crystal  space group  theory  remark  formation enthalpy [eV/atom]
Ca6N2PAs  P4/mmm  PET-OMat-S (machine-learned potential)  -  -1.08
Li$_{3}$SbS$_{4}$  I-43m, no. 217  DFT-r2SCAN  -  -0.86
InB$_{3}$N$_{4}$  Pmm2, no. 25  DFT (LDA)  doubtful: it relaxed to a cell whose proportions differ from the given one's by over 8%  -0.36
TiReS$_{2}$Se$_{2}$  P3m1, no. 156  rev-vdW-DF2  -  -0.72
Al$_{2}$CuRh  P4/mmm, no. 123  DFT-PBE  -  -0.64
L12 NiPt$_{3}$  Pm-3m, no. 221  PET-OMat-S (machine-learned potential)  not the ground state  -0.07
WZrB$_{4}$  P-6m2, no. 187  optB86b-vdW  doubtful: it includes the strain energy of another functional's geometry  -0.51
SnMnCu$_{2}$Te$_{4}$  I-42m, no. 121  MACE-MPA-0 (machine-learned potential)  -  -0.18
AlSc$_{2}$YN$_{4}$  P4mm, no. 99  MACE-MPA-0 (machine-learned potential)  -  -1.52
MnFeOS  R3m  DFT (LDA)  doubtful: it includes the strain energy of another functional's geometry  -0.78
ZnNi$_{4}$Zr  F-43m, no. 216  SevenNet-l3i5 (machine-learned potential)  -  -0.42
NiPtCo$_{2}$As$_{2}$  P-62m, no. 189  PET-OMat-S (machine-learned potential)  -  -0.06
Ga$_{6}$Ir$_{6}$Mg  P6/mmm, no. 191  MACE-MPA-0 (machine-learned potential)  -  -0.27
Zn$_{4}$MgS$_{5}$  R3m, no. 160  PBE+D3(BJ)  doubtful: it includes the strain energy of another functional's geometry  -0.98
PbC$_{5}$  P3m1, no. 156  rSCAN  doubtful: it includes the strain energy of another functional's geometry  1.39
AgCo$_{2}$Ni  P4/mmm, no. 123  PET-OMat-S (machine-learned potential)  -  0.33